First-principles data

Task: estimate the MS2 result for Si2GeC [Ama2] (remark: doubtful: it includes the strain energy of another functional's geometry).
Answer: energy of mixing from SiGe and SiC in the Ama2 structure -163.8 meV/atom